Calculated properties

Calculations on NdP (neodymium phosphide) in Fm-3m with r2SCAN yield a heat of formation of -1.79 eV/atom. Calculations on sodium copper selenide (Na3Cu4Se4) in C2/m with r²SCAN+rVV10 yield a heat of formation of -0.68 eV/atom.